DFT results

CrBi3Se6 (space group #11) by r2SCAN+rVV10 => CBM effective mass 0.69 mₑ
LaFe4Si (space group Cmmm) by r²SCAN => plasma energy ħω_p 2.42 eV, rms electron group velocity at EF 2.51 ×10⁵ m/s, electrical resistivity times electron MFP 22.5 ×10⁻¹⁶ Ω m², smallest intraband plasma frequency 1.79 eV, plasma frequency along the direction where it is highest 3.10 eV, resistivity × MFP along the best axis 14.2 ×10⁻¹⁶ Ω m²
Al3ZnLa (space group #119) by r²SCAN => imaginary part of the dielectric constant due to interband transitions at 0.5 eV 65, imaginary part of the dielectric constant due to interband transitions at 0.75 eV 39, imaginary part of the dielectric constant due to interband transitions at 1 eV 40, imaginary part of the dielectric constant due to interband transitions at 1.25 eV 39, imaginary part of the dielectric constant due to interband transitions at 1.5 eV 30, imaginary part of the dielectric constant due to interband transitions at 2 eV 27
CrMn3La3SrO12 (space group #146) by r2SCAN+U => principal EFG component Vzz at the Sr site 3.95 ×10²¹ V/m², strontium electric field gradient (EFG) asymmetry parameter 0.00, absolute value of eQV_zz/h at the strontium nucleus 29.1 MHz, maximum strontium nuclear quadrupole resonance (NQR) frequency 4.85 MHz, principal EFG component Vzz at the Cr site 0.52 ×10²¹ V/m², chromium electric field gradient (EFG) asymmetry parameter 0.00
TiCrAsO6 (space group #163) by r2SCAN+U => magnetic moment 0.00 Bohr magnetons per atom
Ba2Co(BO3)2 (space group C2/m) by r2SCAN+U => K/G 2.88, vl 4.96 km s⁻¹, transverse speed of sound 2.42 km s⁻¹, average speed of sound 2.72 km s⁻¹, Debye temperature (ΘD) 348 K, amorphous limit of the lattice thermal conductivity 1.0 W/m-K
Mn4NbZr (space group #160) by r²SCAN => atomic volume 15.7 A^3/atom
SrMgPdGe2 (space group I-4m2) by r²SCAN => principal EFG component Vzz at the Sr site 1.61 ×10²¹ V/m², strontium electric field gradient (EFG) asymmetry parameter 0.00, absolute value of eQV_zz/h at the strontium nucleus 11.9 MHz, maximum strontium nuclear quadrupole resonance (NQR) frequency 1.98 MHz, principal EFG component Vzz at the Mg site -0.26 ×10²¹ V/m², magnesium electric field gradient (EFG) asymmetry parameter 0.00